Simulation summary

Compound & Space group & Theory & Theoretical excess of the least direct gap over the band gap in TASK [eV] \\
\hline
CaSc2O4 & Pnma & TASK & 0.00 \\
Mg₂CdAs₂ & P3̄m1 & TASK & 0.58 \\
BaMgZnS₃ & Pmn2₁ & TASK & 0.00 \\
TiSnO₄ & I4₁md & TASK & 0.00 \\
MgZn₂O₃ & P6₃mc & TASK & 0.00 \\
CuPS & P31 & TASK & 0.15 \\
ZnGaAsS & Pmm2 & TASK & 0.00 \\
Ba₃HfTi₂O₉ & P3̄m1 & TASK & 0.14 \\
CdZnSnTe₄ & I4̄ & TASK & 0.07 \\
TaAsO5 & P-1 & TASK & 0.24 \\
hexagonal lithium peroxide & - & TASK & 0.00 \\
half-Heusler TaCoSn & F-43m & TASK & 0.62 \\